First-principles data

r²SCAN+rVV10 gives adsorbed InCl3 on hydroxylated anatase-TiO2(001), 4.7 terminal OH/nm² (undissociated, 0.78 molecules/nm²) (remark: the real surface's reconstruction is left out) a shortest In_ads–O_surf bond distance of 2.13 angstrom, a d_min(H···Cl) for O-H···Cl hydrogen bonds donated by the surface of 2.28 angstrom and a largest Δr(In–Cl) upon adsorption of 0.052 angstrom.
r²SCAN+rVV10 predicts that InMe3 adsorbed on Si(100)-(2×1), with one OH and one H on each dimer, and every OH on the same side of the row (coverage 0.85 per nm², intact) has a shortest In_ads–O_surf bond distance of 2.36 angstrom and a largest Δr(In–C) upon adsorption of 0.030 angstrom.
r²SCAN+rVV10 gives InCl3 on the (0001) face of low-quartz SiO2 bearing 9.7 geminal silanol groups per nm² (undissociated, 0.70 molecules/nm²) a shortest In_ads–O_surf bond distance of 2.21 angstrom, a d_min(H···Cl) for O-H···Cl hydrogen bonds donated by the surface of 2.23 angstrom and a largest Δr(In–Cl) upon adsorption of 0.064 angstrom.
r²SCAN+rVV10 predicts that InMe3 adsorbed on aminated monoclinic HfO2(001), with 3.8 bridging NH2 and 3.8 bridging OH per nm² (coverage 0.95 per nm², intact) (remark: the surface is metastable, as it has a lower form) has a shortest In_ads–O_surf bond distance of 2.32 angstrom and a largest Δr(In–C) upon adsorption of 0.032 angstrom.
r²SCAN+rVV10 predicts that InBr3 on the hydroxylated (0001) face of alpha-phase Al2O3 bearing 15.3 bridging OH nm⁻² (undissociated, 0.73 molecules/nm²) has a shortest In_ads–O_surf bond distance of 2.26 angstrom, a d_min(H···Br) for O-H···Br hydrogen bonds donated by the surface of 2.21 angstrom and a largest Δr(Br–In) upon adsorption of 0.161 angstrom.
r²SCAN+rVV10 predicts that InMe3 adsorbed on hydroxylated wurtzite ZnO(0001), with 5.6 bridging OH per nm² (coverage 0.92 per nm², intact) (remark: the slab has an unscreened polarization field; at best metastable, as a reacted form is lower in r2SCAN+rVV10; a bond of the surface opens) has a shortest In_ads–O_surf bond distance of 2.18 angstrom and a largest Δr(In–C) upon adsorption of 0.067 angstrom.